DFT results

Calculations on CO2/NiSi(111) with mixed Ni/Si termination with rev-vdW-DF2 yield a shortest interfacial O–Si bond, adsorbate O to surface Si of 1.70 Å, a shortest interfacial C–Si bond, adsorbate C to surface Si of 1.99 Å and a r_max(O–C), adsorbate-internal bonds of 1.39 Å.

With rev-vdW-DF2, we obtain for surface-bound O atom on Si-terminated CoSi2(111) a shortest interfacial O–Si bond, adsorbate O to surface Si of 1.62 Å and a shortest interfacial O–Co bond, adsorbate O to surface Co of 1.96 Å.

With r2SCAN+rVV10, we obtain for RuO4 adsorbed on Si(100)-(2×1), with one OH and one H on each dimer, and every OH on the same side of the row (coverage 0.85 per nm², intact) (remark: the gap nearly closes, so it's sensitive to the cell and method; at best metastable, as a reacted form is lower in r2SCAN+rVV10; a bond of the surface opens) a closest bonding distance of adsorbate O to surface Si of 1.71 Å, a shortest H···O hydrogen-bond distance (surface O-H donor) of 2.18 Å and a largest change in Ru-O bond length on adsorption of 0.209 Å.

Calculations on Si-terminated hexagonal MoSi2(10-11) with adsorbed SiCl2OH with rev-vdW-DF2 yield a shortest interfacial O–Si bond, adsorbate O to surface Si of 1.87 Å, a shortest interfacial Si–Mo bond, adsorbate Si to surface Mo of 2.48 Å, a shortest Si(adsorbate)–Si(surface) bond length of 2.76 Å, a length of the O–H bond in the adsorbed state of 0.98 Å, a length of the O–Si bond in the adsorbed state of 1.85 Å and a r_max(Si–Cl), adsorbate-internal bonds of 2.12 Å.